Formula & Case & Functional & Remark & Surface segregation energy from a substitutional site in bulk Ag, solute at its most stable site on either fracture surface (negative if bound) [eV] \\
\hline
Ga segregated at the Σ5 (310)[001] symmetric tilt grain boundary in fcc Ag & one impurity atom per 1.07 nm² & r²SCAN & not checked against measurements & -0.27 \\